{"compound": "FeCo8Ni3(10-10) surface", "space_group": "P-31m", "system": "11.1 Å thick film", "method": "optB88-vdW", "work function Φ [eV]": 4.16}
{"compound": "HfZrNbS6", "space_group": "P312", "system": "sheet, 1 layer", "method": "HSEsol", "work function Φ [eV]": 5.45}